Computed values

Crystal & Space group & Case & Method & Remark & Result \\
\hline
amorphous WO3 with 4.1 OH/nm² (model of the native oxide on W) & - & reaction O-[C3H9Si]* + MoO2Cl2 → O-MoOCl2(O[C3H9Si])* at a full inhibitor layer of (dimethylamino)trimethylsilane (bound by SiMe3(NMe2) + H* → SiC3H9* + C2H7N; 2.7 per nm²), less one molecule per cell,, 1.46 nm² surface unit cell & HSE06-D3(BJ)//r2SCAN+rVV10 & not checked against measurements; one patch of a glass that a learned potential made & TS energy relative to separated reactants 0.72 eV; transition-state energy relative to the adsorbed state 1.61 eV; reaction energy from the separated reactants to the adsorbed products -0.66 eV \\
substrate-free TiO2 film (tetragonal rutile, P42/mnm) with (100) orientation and 6 layers of cations & - & 2×2 surface supercell (54 Å²), each surface carrying 3 substitutional NH on O sites & r2SCAN+rVV10 & not checked against measurements; sensitive to the arrangement of H & relative change in interlayer spacing from the bulk value for cation layers 1 and 2 (layer 1 at the face with the higher vacuum level) -4.2 %; relative change in interlayer spacing from the bulk value for cation layers 2 and 3 (layer 1 at the face with the higher vacuum level) 1.2 %; relative change in interlayer spacing from the bulk value for cation layers 3 and 4 (layer 1 at the face with the higher vacuum level) -0.3 %; relative change in interlayer spacing from the bulk value for cation layers 4 and 5 (layer 1 at the face with the higher vacuum level) 1.3 %; relative change in interlayer spacing from the bulk value for cation layers 5 and 6 (layer 1 at the face with the higher vacuum level) -4.2 % \\
perovskite-phase SrTiO3 with La occupying 1 of the Sr sites and Al occupying 1 of the Ti sites in 4 formula units & - & lowest arrangement found, (111) film clamped to the lattice of SrRuO3, space group P1, pseudocubic axes a ≤ b ≤ c & r2SCAN+rVV10 & this method missed its lab check; functionals disagree on how polar it is; for one orientation of the dopants; the cell is polar, so this may be a frozen ferroelectric's response; r2SCAN+rVV10 missed a lab check of how strain shifts anatase's soft mode; omits the quantum motion that keeps real SrTiO3 non-polar & soft-mode frequency (E ∥ a) 75 1/cm; soft-mode wavenumber along b 60 1/cm; soft TO mode frequency for E ∥ c 140 1/cm; relative contribution of the soft mode to the lattice dielectric constant along a 0.22; relative weight of the soft mode in the phonon part of the permittivity (E ∥ b) 0.19; fraction of the c-axis ionic permittivity due to the soft mode 0.23 \\
gaseous ZrF(NH2) & - & name: amidofluorozirconium & B2GP-PLYP-D3(BJ)//ωB97X-D3(BJ) & not checked against measurements; a ground state's spin is unsure & first vertical ionization energy 6.67 eV; adiabatic ionization energy 6.48 eV; vertical EA 0.69 eV; adiabatic electron affinity E_ea 0.78 eV \\
wurtzite Al0.67Sc0.33N with Ga on 16.7% of the cation sites & - & stress-free, one quasi-random Al24Sc16Ga8N48 cell, uniform polarization reversal through the layered hexagonal structure & PBEsol & not checked against measurements & polarization switching barrier 89.8 meV per formula unit; end-point energy difference of the switching path (final minus initial) at fixed dopant arrangement 1.9 meV per formula unit \\
rearranged form of bare C54-TiSi2(001), after adsorbing 5.1 H per nm² & - & reaction 1/2 H2(g) → H(surface), surface unit cell of 1.57 nm² & rev-vdW-DF2//r2SCAN+rVV10 & not checked against measurements & mean energy change of the reaction on going from zero to this coverage -0.17 eV; average reaction energy from 3.8 per nm² to this coverage -0.26 eV \\
amorphous Ga2O3 & - & O atom (neighbours Ga at 1.85 Å (which has 4 O), Ga at 1.87 Å (4 O), Ga at 1.98 Å (3 O); 2.47 Å from the defect) at an O vacancy (charge +1; the missing O was bonded to 3 Ga; nearest metals Ga at 1.6 Å, Ga at 2.8 Å, Ga at 2.9 Å, Ga at 3.2 Å and Ga at 3.3 Å) & HSE06 on r2SCAN geometries & a learned potential made the glass; this form is never the stable one in HSE06 & s-channel spin population in the atom's projector augmented-wave sphere 0.015 electrons; on-site p spin magnetisation within the PAW radius 0.057 electrons \\
bixbyite In2O3 & Ia-3 & Zn on In's site, charge +1, spin 1, on the In site with 6 O at a mean 2.19 Å, about C2 symmetry, nucleus: O with 4 In at 2.14 to 2.29 Å, 2.66 Å from the atom with the most spin, mean of 2 alike & DD-PBE0 on HSE06 geometries & a lower, rearranged state exists & ¹⁷O Fermi contact term -6.35 MHz; A_dip(¹⁷O) (A∥ = A_iso + 2A_dip) -8.74 MHz; ¹⁷O C_Q -1.42 MHz; local spin population from Voronoi analysis 0.099 electrons \\
cyclo[C(CH2CH2)CHCHCHCH](ads) on Mo(110) & - & - & rev-vdW-DF2 & this method missed its lab check & formation energy relative to CH4(g) and H2(g) 4.65 eV \\
gas-phase ion-pair formation e⁻ + Hthd → (CH3)2CC(OH)CHC(O)C(CH3)3⁺ (rearranged) + CH3⁻ + e⁻ & - & parent molecule: 2,2,6,6-tetramethyl-3,5-heptanedione (enol) & r2SCAN-D4//ωB97X-D3(BJ) & not checked against measurements & minimum energy thermochemically required for the reaction at 0 K 8.75 eV \\
gas-phase reaction MoO2Br2 + cyclo[CH2SiH2CH2SiH2] → MoO2(CH2SiH2CH2SiH2Br)Br & - & second reactant: a molecular model of a carbosilane ring of two Si; surface modeled: a low-k organosilicate & transition-state theory with Eckart tunneling on PBE0-D3(BJ)//ωB97X-D3(BJ) & not checked against measurements & base-10 logarithm of the limiting high-pressure rate constant k_∞ in cm³ molecule⁻¹ s⁻¹ at 100 °C -32.3; base-10 logarithm of the limiting high-pressure rate constant k_∞ in cm³ molecule⁻¹ s⁻¹ at 200 °C -28.8; base-10 logarithm of the limiting high-pressure rate constant k_∞ in cm³ molecule⁻¹ s⁻¹ at 300 °C -26.4; base-10 logarithm of the limiting high-pressure rate constant k_∞ in cm³ molecule⁻¹ s⁻¹ at 400 °C -24.7 \\
gaseous MoCl2 & - & name: molybdenum dichloride & ωB97X-D3(BJ) & - & zero-point energy 0.055 eV \\